Calculated properties

| formula | symmetry | system | theory | calculated electronic band gap [eV] |
|---|---|---|---|---|
| NaLi₂BiI₆ | R3 | - | HSE06 | 3.5 |
| Cd₂Hg₂SeS₂Te | Pm | -1% uniaxial strain parallel to [010] | HSE06 | 0.3 |
| Mg₂ZnCdTe₄ | I4̄ | - | GGA-PBEsol | 1.6 |
| Al₂Se₂S | Cm | - | r2SCAN+rVV10 | 2.6 |